compound, symmetry, case, functional, ΔE vs. the undeformed cell [meV atom⁻¹], average in-plane stress (σ_xx + σ_yy)/2 (tensile > 0) [GPa]
zincblende aluminum phosphide, F-43m, biaxially strained by -0.5% in the (110) plane, DFT-PBEsol, 0.567, -0.877